First-principles data

A surface Rh atom (bonded to 9 Rh, and to Hf of the adsorbate; level with the adsorbate-free surface's top heavy atom) beside intact adsorbed HfCl4 on pristine rhodium (111) substrate (areal coverage of 1.01 per square nanometer) was studied in r2SCAN on r2SCAN+rVV10 geometries, where its Q_Bader of Rh (ground state) equals -0.38 e and its Q_Bader of Rh (final state, incl. core-hole charge) equals -0.44 e.